{"compound": "B1 CsF", "lab value": "formation enthalpy -530.8 kJ/mol (B1, 298 K)", "method": "HSE", "energy of formation [eV/atom]": -2.7}
{"compound": "MgSrP2Se6", "space_group": "#163", "method": "HSEsol", "calculated least direct gap [eV]": 3.20, "density [g/cm³]": 4.03}